First-principles data

formula & space group & functional & remark & static relative permittivity \\
\hline
In4GaAl3P8 & P-4m2 & PBEsol & - & 12 \\
KMgBiCl6 & P312 & r²SCAN & - & 8 \\
GaB2N2P & I-4m2 & PBEsol & doubtful & 12 \\
Zn$_4$CdMgS$_6$ & Pmm2, #25 & PBEsol & - & 9 \\
VRbOBr$_2$Cl$_2$ & C2, #5 & PBEsol & doubtful & 7 \\
Mg2CdZnTe4 & Amm2 & r2SCAN+D3(BJ) & - & 9 \\
OsBa$_2$H$_6$ & Fm-3m, #225 & r²SCAN & - & 11 \\
Al$_3$In$_2$PAs$_4$ & I-4m2, #119 & r2SCAN+D3(BJ) & - & 12 \\